Simulation summary

With r2SCAN, we obtain for InGa₂Al₃N₆ (P3m1, trigonal) a frequency of the lowest Γ-point optical mode (negative values denote imaginary frequencies) of 69.99 1/cm, an orientationally averaged electronic relative permittivity εr,∞ of 5.067 and a directionally averaged long-wavelength refractive index of 2.251.